Simulation summary

| formula | case | functional | remark | core-level Hf 4f7/2 binding-energy shift (relative to the substrate's own line) [eV] |
|---|---|---|---|---|
| clean (-111)-oriented monoclinic HfO2 surface | surface Hf atom (bonded to 6 O, and to N of the adsorbate; 0.8 Å below the adsorbate-free surface's top heavy atom; one of 2 alike) beside intact adsorbed Zr(NMe2)4, at a coverage of 0.76/nm² | PBEsol ΔSCF on r2SCAN+rVV10 geometries | its lab check passed, but had no case like this; less sure for a transition metal in a compound | -0.22 |